Computed values

We ran DFT-PBEsol on Zn3Ga3Si2TaO14 (P321, #150) and found that its electron band mass is 0.33 m_0. When potassium lithium niobium sulfide (KLiNb2S6) (R3, #146) is calculated with GLLB-SC, the electron band mass is 1.32 m_0. We ran DFT (r2SCAN) on ZrCdSi2O7 (C2, #5) and found that its electron band mass is 0.56 m_0. When francium cesium gold selenide (FrCsAu6Se4) (C2/m, #12) (+2.4% biaxial strain in the (010) plane) is calculated with DFT (r2SCAN) (remark: doubtful: it relaxed to a cell whose proportions differ from the given one's by over 8%), the electron band mass is 0.36 m_0. We ran SOGGA on lead mercury zinc telluride (PbHg2ZnTe4) (R3m, #160) and found that its electron band mass is 0.08 m_0. When C4H8N2O2Se (P-1) (+1% biaxial strain in the (010) plane, other dimensions held) is calculated with r²SCAN+D3(BJ)-ATM (remark: doubtful: the cell may not be fully relaxed), the electron band mass is 3.70 m_0. We ran DFT (r2SCAN) on In2Ga2GeO8 (C2/m) (-2% biaxial strain in the (001) plane) and found that its electron band mass is 0.26 m_0. We ran DFT-PBEsol on monoclinic TaBiBa2O6 (+3% biaxial strain in the (010) plane, other dimensions held) and found that its electron band mass is 0.49 m_0. When HfPtO4 (Cmmm) (started as Cmmm) is calculated with MS-PBEl (remark: doubtful), the electron band mass is 0.38 m_0. When magnesium carbide (Mg2C) (Fm-3m, #225) (-1.5% biaxial strain in the (001) plane) is calculated with TASK, the electron band mass is 0.25 m_0. When ordered Mo0.25W0.75S2 (Imm2, #44) is calculated with rev-vdW-DF2 (remark: doubtful), the electron band mass is 0.58 m_0. When strontium magnesium oxide (Sr4MgO5) (I4/m, #87) is calculated with MVS (remark: doubtful), the electron band mass is 0.58 m_0.